Calculated properties

crystal & space group & case & method & remark & result \\
\hline
hexagonal BaZn intermetallic & P63/mmc & - & r²SCAN+rVV10 & - & total density of states (TDOS) at EF 0.43 per eV per atom; unrenormalised electronic heat capacity coefficient 2.00 mJ/(mol K²) \\
m-ZrO2 & - & nitrogen substituting for oxygen next to calcium substituting for zirconium & PBE0 & Ca_Zr–N_O(+5) may not be converged; the host may rearrange around Ca_Zr(0) & pairing energy (positive means attraction) for (Ca(Zr)–N(O))⁵⁺ from Ca(Zr)⁰ + N(O)⁵⁺ 1.12 eV \\
triclinic barium titanium nitride Ba4TiN4 & P-1 & promethium substituting for barium, site 2i at 0.21 0.01 0.06 & r²SCAN with HSE06 band edges & further charges may be stable; 4f levels left out & (+/0) charge transition level above the VBM 1.66 eV \\
triclinic manganese aluminum oxide Mn3AlO6 & P-1 & - & r²SCAN+U & - & N(EF) 0.11 per eV per atom \\
Sr2GaTiS5 & Cmc21 & - & r2SCAN & - & Curie–Weiss temperature 2.7 K \\
monoclinic CsAuP2S7 & C2/c & - & r²SCAN+rVV10 & - & magnitude of CQ(Au) 112 MHz; highest pure quadrupole resonance frequency of gold 57.4 MHz \\
tetragonal SrScHfPt2 intermetallic & I-4m2 & - & r2SCAN & - & principal EFG component Vzz at the Pt site -22.6 ×10²¹ V/m²; quadrupole asymmetry parameter for platinum 0.24 \\
NdPdBi(110) [F-43m] on BiSe2(100) [C2/m] & - & - & r²SCAN+rVV10 with HSE06 band edges & 4f levels left out & band offset VBM(film) − VBM(substrate) 0.70 eV; band offset CBM(film) − CBM(substrate) 0.15 eV \\